Simulation summary

## gaseous Mo(dmae), name: (2-dimethylaminoethoxo)molybdenum
G0W0@ωB97X-D3(BJ)//ωB97X-D3(BJ) results
remark: not checked against measurements
ionization energy of occupied level 25, counted from the highest, degenerate levels grouped: 29.7 eV

## gaseous Ir(Me-amd)(C2H4)2, name: (N,N'-dimethylacetamidinato)bis(ethylene)iridium
G0W0@ωB97X-D3(BJ)//ωB97X-D3(BJ) results
remark: not checked against measurements
ionization energy of occupied level 25, counted from the highest, degenerate levels grouped: 29.2 eV

## gaseous Ru(CO)3(tBu-dad), name: tricarbonyl(1,4-di-tert-butyl-1,4-diazabutadiene)ruthenium
G0W0@ωB97X-D3(BJ)//ωB97X-D3(BJ) results
remark: not checked against measurements
ionization energy of occupied level 25, counted from the highest, degenerate levels grouped: 18.2 eV
ionization energy of occupied level 26, counted from the highest, degenerate levels grouped: 18.4 eV
ionization energy of occupied level 27, counted from the highest, degenerate levels grouped: 18.6 eV
ionization energy of occupied level 28, counted from the highest, degenerate levels grouped: 19.1 eV
ionization energy of occupied level 29, counted from the highest, degenerate levels grouped: 21.7 eV
ionization energy of occupied level 30, counted from the highest, degenerate levels grouped: 22.5 eV

## gaseous CoCl2(NMe3), name: dichloro(trimethylamine)cobalt
G0W0@ωB97X-D3(BJ)//ωB97X-D3(BJ) results
remark: not checked against measurements
ionization energy of occupied level 25, counted from the highest, degenerate levels grouped: 17.7 eV
ionization energy of occupied level 26, counted from the highest, degenerate levels grouped: 17.8 eV
ionization energy of occupied level 27, counted from the highest, degenerate levels grouped: 21.1 eV
ionization energy of occupied level 28, counted from the highest, degenerate levels grouped: 23.6 eV
ionization energy of occupied level 29, counted from the highest, degenerate levels grouped: 23.7 eV
ionization energy of occupied level 30, counted from the highest, degenerate levels grouped: 24.1 eV

## gaseous Ir(hfac), name: (hexafluoroacetylacetonato)iridium
G0W0@ωB97X-D3(BJ)//ωB97X-D3(BJ) results
remark: not checked against measurements
ionization energy of occupied level 25, counted from the highest, degenerate levels grouped: 38.4 eV

## gaseous IrF3(OH), name: trifluoro(hydroxo)iridium
G0W0@ωB97X-D3(BJ)//ωB97X-D3(BJ) results
remark: not checked against measurements
ionization energy of occupied level 25, counted from the highest, degenerate levels grouped: 36.3 eV
ionization energy of occupied level 26, counted from the highest, degenerate levels grouped: 37.1 eV

## gaseous Ni(OAc)2, name: bis(acetato)nickel
G0W0@ωB97X-D3(BJ)//ωB97X-D3(BJ) results
remark: not checked against measurements; a ground state's spin is unsure
ionization energy of occupied level 25, counted from the highest, degenerate levels grouped: 16.5 eV
ionization energy of occupied level 26, counted from the highest, degenerate levels grouped: 16.7 eV
ionization energy of occupied level 27, counted from the highest, degenerate levels grouped: 16.8 eV
ionization energy of occupied level 28, counted from the highest, degenerate levels grouped: 18.6 eV
ionization energy of occupied level 29, counted from the highest, degenerate levels grouped: 24.4 eV
ionization energy of occupied level 30, counted from the highest, degenerate levels grouped: 30.2 eV

## gaseous La(iPrCp)2, name: bis(isopropylcyclopentadienyl)lanthanum
G0W0@ωB97X-D3(BJ)//ωB97X-D3(BJ) results
remark: not checked against measurements
ionization energy of occupied level 25, counted from the highest, degenerate levels grouped: 26.5 eV
ionization energy of occupied level 26, counted from the highest, degenerate levels grouped: 26.8 eV